DFT results

When orthorhombic mercuric oxide is calculated with r2SCAN+D3(BJ), the median energy of the optical transitions is 5.707 eV.
We ran HSE06 on LuKF₄ (space group P4/mmm) and found that its median energy of the optical transitions is 15.77 eV.
When Al₂SeSCl₂ (space group Pm) is calculated with HSE06+D3, the median energy of the optical transitions is 8.893 eV.
When CsScCdS3 (space group Cmcm) is calculated with WC, the median energy of the optical transitions is 5.068 eV.
When chalcopyrite copper aluminum disulfide is calculated with PBEsol, the median energy of the optical transitions is 5.930 eV.
We ran HSE06+BSE on MgZnC (space group P4/nmm) (m/n superlattice, m = 1, n = 1) and found that its median energy of the optical transitions is 4.417 eV.
We ran HSEsol on Mg₂ZnAs₂ (space group P3m1) and found that its median energy of the optical transitions is 4.133 eV.
When zinc metasilicate (space group R3c) is calculated with LAK, the median energy of the optical transitions is 12.94 eV.